{"compound": "rhombohedral V₂W₃", "space_group": "R3̄m", "method": "GAM", "calculated E_gap [eV]": 0.00}
{"compound": "rhombohedral ordered Ga₀.₅In₀.₅Bi", "space_group": "R3m", "method": "DFT-HSE06", "calculated E_gap [eV]": 0.00}